DFT results

compound	symmetry	case	theory	remark	result	experiment
PbCd2Se3	P21/m	-	PET-OMat-S (machine-learned potential)	-	ΔEf -0.46 eV atom⁻¹	-
Ag2GeNa2Sn	#187	-	SevenNet-l3i5 (machine-learned potential)	-	frequency of the lowest Γ-point optical mode (negative values denote imaginary frequencies) 27.74 cm-1	-
CoIrTa	#51	-	PBEsol+DMFT	-	calculated electronic band gap 0.00 eV	-
MgAg2SnS4	P-42m	-	SOGGA	-	harmonic mean of the directional hole effective masses 0.287 m₀	-
ScAgHfSe4	Imma	-	DFT (r2SCAN)	-	mass per unit volume 6.129 g/cc; mean nearest-neighbour distance 2.625 angstrom; lattice parameter a 7.864 angstrom; b 7.951 angstrom; lattice parameter c 11.22 angstrom; ⟨d⟩ from the Ag site to its 4 NNs 2.604 angstrom	-
β-Zn2V2O7	C2/m	-4.5% biaxial strain in the (001) plane	HSEsol	-	calculated direct gap Eg,dir 3.881 eV	-
GaMnNb	#194	-	DFT (PBEsol)	-	Hill-averaged Young's modulus 181.2 GPa; single-crystal elastic constant C11 282.4 GPa; single-crystal elastic constant C12 123.8 GPa; single-crystal elastic constant C13 82.59 GPa; single-crystal elastic constant C33 245.0 GPa; single-crystal elastic constant C44 52.54 GPa	-
MnSn2	I4/mcm	+2.4% biaxial strain in the (110) plane	mBEEF	-	mean density of states in a window of roughly ±0.2 eV centred on EF 0.633 states/eV per atom; spin polarization around the Fermi energy -35.65 %; maximum atom-resolved spin moment 3.791 μ_B	unstrained MnSn2 (I4/mcm): ordered moment 2.33 μB (for Mn)
C	#12	-1% uniaxial strain along [100]	MEAM (force field)	doubtful: it relaxed to a cell whose proportions differ from the given one's by over 8%	ΔE vs. the undeformed cell 0.534 meV per atom; tension-positive uniaxial stress -3.276 GPa	-
AsCaLi	#187	-	AM05	doubtful: the gap is so narrow that the bands may be inverted	harmonic mean of the directional hole effective masses 0.722 m₀	-
RbTe	P-62m	at 0.5 GPa	DFT (PBEsol)	-	average volume per atom 44.1 Å³/atom	-
CaFe4LaSi4	#123	on the lattice of CaLaFe4Ge4	PBEsol+DMFT	-	largest persistent d-electron local moment in the paramagnet 0.442 μ_B; highest instantaneous on-site magnetic moment of the d electrons 1.746 μ_B; quasiparticle mass renormalization 1.514	-
V2Al	Cmcm	-	HSEsol	-	mean density of states in a window of roughly ±0.2 eV centred on EF 0.544 states/eV per atom; ΔE relative to I4/mmm 37.53 meV per atom	-
Mo	#225	-	LAK	-	mean density of states in a window of roughly ±0.2 eV centred on EF 1.274 states/eV per atom; average Fermi velocity 4.957 10⁵ m/s; energy relative to the body-centred cubic (bcc) structure 508.6 meV per atom	-
Mn4TiW	#216	-	MS2	-	ΔEf -0.06 eV atom⁻¹	-
Mo5NbTi2	#123	-	DFT (PBEsol)	-	ΔEf -0.11 eV atom⁻¹	-